Compound & Symmetry & System & Theory & Remark & Result \\
\hline
ZnO & P6$_3$mc & vacancy on the O sublattice at a threading edge dislocation (Burgers vector a), Burgers vector 1/3⟨11-20⟩, line along [0001], glide plane (1-100), core structure: 8 ring, one defect per 10.4 Å of line & DFT (r2SCAN) & this method missed its lab check in Si & binding energy to the dislocation (positive = attractive) at a Fermi level 0.18 eV above the VBM 1.93 eV; binding energy to the dislocation (positive = attractive) at a Fermi level 1.19 eV above the VBM 1.36 eV \\
non-crystalline Al$_2$SiO$_5$ & - & reaction Al-O + H2 → Al-H + H-O of one molecule with one Al-O bond, for one representative 1.74 Å Al–O bond, attacked Al coordinated by 4 O, leaving O by 3 Al, at 100° and 129° to the breaking bond & transition-state theory on r²SCAN+rVV10 & not checked against measurements; a learned potential made the glass; other bonds change too; the attacked bond doesn't fully break; a higher saddle may lie on the way; no tunnelling or back reaction & log10 prefactor (s⁻¹, incl. ZPE term, 25 °C) 13.2; log10 prefactor (s⁻¹, incl. ZPE term, 400 °C) 12.9; log10 prefactor (s⁻¹, incl. ZPE term, 900 °C) 12.7 \\
S-substituted two-Si-backed N dangling bond in the interface region of Si$_3$N$_4$ on polar GaN surfaces & - & interface 2, GaN (000$\bar{1}$) (N face)/amorphous Si$_3$N$_4$, d = 2.5 Å into the Si$_3$N$_4$ & DFT (r2SCAN) & one site in one model; one charge is only metastable; the same calculation in HSE06 missed its lab check & 0/-1 trap level above the GaN valence band edge 3.70 eV; 0/-2 trap level above the GaN valence band edge 3.67 eV; -1/-2 trap level above the GaN valence band edge 3.63 eV \\
amorphous oxide of Ga and Zn in the atomic ratio 2:1 & - & O atom (bonded to 3 Ga at 1.81 to 1.97 Å), no defects, quench #8 & LAK on r²SCAN geometries & such values missed their lab check; a learned potential made the glass & ¹⁷O quadrupolar coupling constant C_Q 4.25 MHz \\